Simulation summary

Calculations on CH3CH(CH3)NH2* → CH3CH(CH3)NH* + H* on the Al-terminated NiAl(100) surface with RPBE//rev-vdW-DF2 (remark: not checked against measurements) yield a reaction energy for separately adsorbed reactants and products of -0.80 eV.